First-principles data

* Ba₂PdBr₂ (barium palladium bromide) (P3̄m1): HSE06 calculated minimum direct energy gap 2.08 eV